r²SCAN+rVV10 predicts that one Hf atom on free-standing pristine graphene (where it lands) (remark: the spin state depends on the k-mesh) has a Hirshfeld moment of Hf of 0.82 μB and a net spin moment of 2 μB.